Calculated properties

P on Si's site with added H near the interface of SiO2 on Si(001) (model 3), 0.3 Å into the Si from interface 1 by HSE06 hybrid DFT (remark: one site in one model; one charge is only metastable; the passivant doesn't stay bonded at the defect; this method missed its lab check) → transition level above valence band of Si (+2/+1) -0.23 eV, transition level above valence band of Si (+2/0) -0.48 eV, transition level above valence band of Si (+1/0) -0.73 eV
O_i near the interfaces of HfO2 with a SiO2 interlayer on Si(110), 1.1 Å into the amorphous HfO2 from interface 3, the second interface of SiO2 with HfO2, bonded to 3 Hf + 1 O at charge 0, bonded to 2 Hf at charge -2 by HSE06 hybrid DFT (remark: one site in one model; one charge is only metastable; this method missed its lab check) → transition level above valence band of Si (0/-1) -0.50 eV, transition level below conduction band of Si (0/-1) 1.62 eV, transition level above valence band of amorphous HfO2 (0/-1) 2.12 eV, transition level below conduction band of amorphous HfO2 (0/-1) 3.43 eV, transition level above valence band of amorphous SiO2 (0/-1) 2.75 eV, transition level below conduction band of amorphous SiO2 (0/-1) 4.73 eV